First-principles data

Compound  Symmetry  System  Functional  Remark  Result
AgCu₂Ga₂  P4/mbm  -  r2SCAN  -  density of states within about 0.4 eV of the Fermi level 0.192 states/eV per atom
TiMoNi₂Al₄  Pmm2  Mn_{Mo}, 1 out of 4  r²SCAN+rVV10  -  density of states within about 0.4 eV of the Fermi level 0.590 states/eV per atom; spin polarisation near the Fermi level 7.92 %; net spin moment of the cell 5.271 μB; largest spin moment on one atom 3.349 μB
PdIn  Pm-3m  -  r2SCAN  -  density of states within about 0.4 eV of the Fermi level 0.339 states/eV per atom
HgSbAs  P3m1  Si substituting for Sb, 1 in 9  HSE06  doubtful  density of states within about 0.4 eV of the Fermi level 0.232 states/eV per atom
Pd₃Al  P4/mbm  V_{Al}[0], 32-atom supercell  HSEsol  -  density of states within about 0.4 eV of the Fermi level 0.433 states/eV per atom
Ti₆Pb₂O  P3̄m1  Bi_{Pb}, 1 out of 6  rMS-RPBEl  -  density of states within about 0.4 eV of the Fermi level 0.976 states/eV per atom
Au₅SiSb  P4/mmm  -  LAK  doubtful  density of states within about 0.4 eV of the Fermi level 0.274 states/eV per atom
Ta₈Ag₃Au  P1  -  PBEsol  doubtful: it relaxed to a cell whose proportions differ from the given one's by over 8%  density of states within about 0.4 eV of the Fermi level 0.806 states/eV per atom; energy of mixing from Ta2Au and Ta2Ag in the C2/m structure -1.509 meV/atom
ZrIrSn  P6̄2c  Pt_{Ir} (10-fold site), 1 out of 12  HSE03  -  density of states within about 0.4 eV of the Fermi level 0.283 states/eV per atom
InAl₂P₂Sb  P3m1  Si_{P} (next to 3 Al and 1 In), dopant: Si, 25%  SCAN  -  density of states within about 0.4 eV of the Fermi level 0.163 states/eV per atom
TaPtTe₅  Cmcm  Hᵢ[0], 42-atom supercell  rVV10  -  density of states within about 0.4 eV of the Fermi level 0.306 states/eV per atom
Pd₂NiZn  P4/mmm  V_{Ni}[0], 32-atom supercell  PBEsol  -  density of states within about 0.4 eV of the Fermi level 0.959 states/eV per atom; spin polarisation near the Fermi level -35.64 %; net spin moment of the cell 3.891 μB; largest spin moment on one atom 0.608 μB